## amorphous InGaZnO4 (cooled at 3 K/ps), O atom (neighbours Zn at 1.97 Å (which has 4 O), In at 2.07 Å (5 O), In at 2.09 Å (5 O); 2.4 Å from the defect) at an O vacancy (charge +1; the missing O was bonded to 2 In, 1 Ga and 1 Zn; nearest metals Ga at 1.5 Å, Zn at 2.0 Å, In at 2.1 Å, In at 2.6 Å and Zn at 3.3 Å)
r2SCAN results
remark: a learned potential made the glass; this form is never the stable one in HSE06
l = 0 component of the spin population in the atom's PAW augmentation sphere: 0.004 electrons
p-orbital spin population in the atom's PAW sphere: 0.032 electrons

## AlCo (Pm$\bar{3}$m), free-standing [100] nanowire (d = 0.55 nm), wire stoichiometry Al$_3$Co$_3$, 6 atoms in the 1D unit cell
PBEsol results
remark: not checked against measurements
energy ΔE above the bulk crystalline phase (T = 0 K): 1.510 eV/atom
effective surface energy γ$_{eff}$ at 0 K (excess energy per nominal area): 2.97 J/m2

## clean copper (100) surface, HfCl4 adsorbed on a full inhibitor layer of aniline (bound by aniline → C6H6N* + ½ H2; 3.9 per nm²), less one molecule per cell,, A = 1.01 nm² per cell
transition-state theory on r²SCAN+rVV10 results
remark: not checked against measurements; the inhibitors move aside, over an unknown barrier; with estimated vibrations
Arrhenius E$_{des}$ for intact molecular desorption at 250 °C: 1.74 eV
log₁₀ of the Arrhenius prefactor for desorption of the intact molecule, in s⁻¹, at 250 °C: 16.6
decadic logarithm of the molecular desorption rate constant in s⁻¹ at 150 °C: -4.1
decadic logarithm of the molecular desorption rate constant in s⁻¹ at 250 °C: -0.1
decadic logarithm of the molecular desorption rate constant in s⁻¹ at 350 °C: 2.6

## 4H-CSi (P6$_3$mc), substitutional Au impurity at the Si site, h configuration on the Si sublattice, M(q = 0) = 3 μ_B, M(q = -1) = 2 μ_B
HISS results
remark: such barriers missed their lab check, and real ones can be far lower
Marcus activation energy for electron capture by the defect in charge state 0: 2.12 eV
ΔE$_b$ for hole capture, q = -1 (classical, from potential energy curves along the configuration coordinate): 2.32 eV
Marcus activation energy for hole capture by the defect in charge state -1: 2.10 eV

## amorphous In-Ga-Zn-O (In:Ga:Zn = 4:2:3), O atom (bonded to 3 In; 3.94 Å from the defect) at interstitial H (charge +1; as a hydroxyl; nearest metals Zn at 2.3 Å, In at 2.6 Å, In at 2.6 Å, Zn at 2.6 Å and In at 3.0 Å)
HSE06 on r²SCAN geometries results
remark: such values missed their lab check; a learned potential made the glass; the structure isn't a minimum in HSE06; includes a lasting rearrangement of the glass
¹⁷O quadrupole coupling constant (C_Q): 4.17 MHz

## monoclinic ZrO2 (P21/c), N on O's site next to a vacancy of O, charge 0, spin 1/2, on the O site with 4 Zr at a mean 2.21 Å and the O site with 3 Zr at a mean 2.09 Å, about C1 symmetry, nucleus: Zr with 7 O at 2.06 to 2.28 Å, 3.39 Å from the atom with the most spin
DD-PBE0 on HSE06 geometries results
remark: hardly checked against measurements for such a metal; the orbital term is left out, and may be large; the isotropic part lacks core polarization
axial hyperfine parameter b of ⁹¹Zr (defined by A∥ = a + 2b): -0.44 MHz

## h-BN, N monovacancy neighboring a H interstitial defect, at the measured lattice, charge -1, C1 but nearly Cs symmetry, local vibrational mode: the only one, mainly a stretch of B-H
r2SCAN results
anharmonic fundamental frequency in the independent-mode approximation: 2675 1/cm
first overtone ν$_{02}$ (anharmonic): 5259 1/cm
anharmonic fundamental ν$_{01}$ after H → D isotopic substitution: 1992 1/cm
frequency ratio r = ω_H/ω$_D$ including anharmonicity: 1.343
relative anharmonic shift from the harmonic wavenumber: -3.3 %

## NTa$_2$ (P$\bar{3}$1m), Mn interstitial defect
RPBE on r²SCAN geometries results
remark: not checked against measurements; it pushes an atom of N off its site
dissolution energy of Mn, referenced to bulk Mn: 5.17 eV